Simulation summary

O-site vacancy in an amorphous InGaZnO4 model cooled at 3 K/ps (averaged over samples) was studied in r2SCAN meta-GGA (remark: a learned potential made the glass; not checked against measurements), where its long-range migration barrier from the lowest-energy site, charge state +2 equals 1.56 eV.